Computed values

Zn2HgTe3 in P1, No. 1 was studied in HSE06, where its electron band mass equals 0.08 mₑ.
stannite Cu2CdSnTe4 (-2.4% biaxial strain parallel to (110)) was studied in r2SCAN, where its lattice strain Δd/d0 of the (110) planes equals 2.054 %.
Within r2SCAN, TiCo4Ge3 in I4/mmm, No. 139 (+2.4% biaxial strain parallel to (001)) is found to have a density of states within about 0.2 eV of the Fermi energy of 0.220 states/eV per atom, a spin polarization P close to the Fermi level of 69.40 % and a max. atomic spin moment ms of 1.074 Bohr magnetons.
Within vdW-DF-cx, Ga2SiSe in Aem2 is found to have a cell volume per atom of 23.9 Å³/atom.
Pb4CdS4Te in I4/m, No. 87 (uniaxial strain ∥ [100]: +0.5%) was studied in r2SCAN, where its cell volume per atom equals 27.2 Å³/atom.
Within r²SCAN+D3(BJ), CH8N4O4Se in P-1, No. 2 is found to have an electron band mass of 0.93 mₑ.
Within PET-OMat-S (machine-learned potential), Ti5WRu4 in P4/mmm, No. 123 (using the V5WRu4 cell parameters) is found to have a single-crystal elastic constant C44 of 103.7 GPa, a Hill-averaged Poisson ratio of 0.316, a polycrystalline longitudinal elastic wave velocity vl of 6.620 km/s, a shear sound speed (polycrystalline) of 3.433 km/s and a Debye characteristic temperature from elastic data of 476.9 K.
Within M06-HF, In5GaP4Sb2 in Pmm2, No. 25 is found to have a computed smallest direct gap of 5.051 eV.